DFT results

| Crystal | System | Functional | Remark | Energy barrier from the adsorbed state [eV] | TS energy relative to separated reactants [eV] | Reverse reaction barrier with the products still adsorbed [eV] |
|---|---|---|---|---|---|---|
| amorphous SiO2 surface bearing 4.1 OH per square nanometre | etch step (*O)3Si(OH) + HF(g) + NH3(g) → (*O)3SiF + H2O(g) + NH3(g) (HF replacing OH, with NH3 as the proton's relay), 1.45 nm² cell, Si site starting with 1.60, 1.63, 1.64 and 1.64 Å bonds to O | RPBE//r2SCAN+rVV10 | r2SCAN+rVV10 missed its lab check on barriers; a higher saddle may lie on the way; one patch of a glass that a learned potential made; one site of one small amorphous model; the surface is metastable, as it has a lower form | 1.23 | 0.04 | 0.32 |